{"formula": "AuInTeSe", "sg": "P1", "xc": "HSE06", "remark": "doubtful: it includes the strain energy of another functional's geometry", "mixing enthalpy with respect to P1 AuInTe2 and P1 AuInSe2 [meV atom⁻¹]": 12.75}